Al₃In₄As₂Sb₅ (R3m), +2% axial strain in the [0001] direction by r²SCAN => lowest Γ-point phonon frequency excluding acoustic modes (imaginary reported as negative) 24.22 cm-1